Q: What does r2SCAN give for NiAs2O6 in P-31m?
A: The magnetic moment is 0.00 μB per atom.